- Ru<sub>2</sub>GeO [R3m, No. 160]: DFT-HSE06 (remark: without LO-TO splitting) ω<sub>max</sub>(Γ) 632 cm^-1
- Co<sub>2</sub>PdSn<sub>4</sub> [R-3m, No. 166]: MACE-MPA-0 (machine-learned potential) (remark: without LO-TO splitting) ω<sub>max</sub>(Γ) 200 cm^-1
- Sc<sub>5</sub>Al<sub>2</sub>N<sub>7</sub> [R-3m, No. 166], +1.5% biaxial strain in the (0001) plane: DFT-PBEsol (remark: without LO-TO splitting) ω<sub>max</sub>(Γ) 693 cm^-1
- Ti<sub>2</sub>InN [R-3m, No. 166], on the lattice of Hf2InN: DFT-r2SCAN (remark: without LO-TO splitting) ω<sub>max</sub>(Γ) 510 cm^-1
- CsCaIrH<sub>6</sub> [F-43m, No. 216]: PET-OMat-S+D3(BJ) (machine-learned potential) (remark: without LO-TO splitting) ω<sub>max</sub>(Γ) 1991 cm^-1
- Mg<sub>2</sub>Cd<sub>3</sub>S<sub>3</sub>Se<sub>2</sub> [R3m, No. 160], +1.5% biaxial strain in the (0001) plane: DFT-HSE06 (remark: without LO-TO splitting) ω<sub>max</sub>(Γ) 360 cm^-1
- CoN [F-43m], -4.5% uniaxial strain along [110], other dimensions held: PET-OMAD-S (machine-learned potential) (remark: without LO-TO splitting) ω<sub>max</sub>(Γ) 680 cm^-1
- In<sub>4</sub>N<sub>2</sub>PAs [P-42m, No. 111]: DFT-r2SCAN (remark: without LO-TO splitting) ω<sub>max</sub>(Γ) 449 cm^-1
- AuCuIn<sub>2</sub>Te<sub>4</sub> [I-4, No. 82]: DFT-PBEsol (remark: without LO-TO splitting) ω<sub>max</sub>(Γ) 174 cm^-1
- HfSnO<sub>4</sub> [I4<sub>1</sub>/amd, No. 141]: DFT-HSE06 (remark: without LO-TO splitting) ω<sub>max</sub>(Γ) 876 cm^-1
- Sr<sub>2</sub>MnO<sub>3</sub> [Immm, No. 71], on the lattice of Sr2CuO3: DFT-HSE06 (remark: without LO-TO splitting) ω<sub>max</sub>(Γ) 512 cm^-1
- Y<sub>2</sub>Ga<sub>2</sub>AlAs<sub>5</sub> [R3m, No. 160]: DFT-r2SCAN (remark: without LO-TO splitting) ω<sub>max</sub>(Γ) 355 cm^-1